Computed values

Compound  Space group  Case  Method  Remark  Result
Ce2S3  -  film, in (001) orientation,, ≈8-Å-thick layer  PBEsol+SOC  -  work function 3.65 eV
La2Ga2Sn  P4/mbm  Si at the Ga position (Si(Ga)), substituted fraction x = 1/12  HSE06 hybrid DFT  -  density of states within about 0.4 eV of the Fermi level 0.411 states/eV per atom
MnGa3  P4_2/mnm  -  vdW-DF2  -  net moment 0.25 μB per atom
Ta5W5Mo2  C2/m  neutral Ta monovacancy (V(Ta)) (next to 2 Mo, 6 Ta and 6 W), 36-atom supercell, elemental reference states  HSE06 hybrid DFT  doubtful: it includes the strain energy of another functional's geometry  defect formation energy 4.85 eV
ordered GeS0.375Se0.125Te0.5  P1  neutral F in an interstitial position (F(i)), 32-atom supercell, elemental reference states  rev-vdW-DF2  doubtful: it includes the strain energy of another functional's geometry  defect formation energy -2.11 eV
Ti2Ta2Zn  Fmmm  -  r²SCAN+SOC  -  volume 16.9 Å³ per atom
LuAgSn  P6_3mc  -  HISS  -  density of states within about 0.2 eV of the Fermi level 0.106 states/eV per atom
Ba2ThCu2Se5  C2/m  -  SevenNet-0 (machine-learned potential)  without LO-TO splitting  top optical phonon 168 cm⁻¹
NbVSe4  C2/m  -  r²SCAN+D3(BJ)  -  volume 21.6 Å³ per atom
FePd2Au  P4/mmm  (110) surface, 5.9 Å film  DFT (PBEsol)  -  surface energy 1.78 J/m²
CrRh2 (010) surface  Cmcm  d_slab = 13.7 Å  HSE06 hybrid DFT  doubtful: it includes the strain energy of another functional's geometry  surface energy 3.07 J/m²
GaAl2AsSb2 (010) surface  Cm  d_slab = 6.4 Å  HSEsol  -  ionization potential 5.38 eV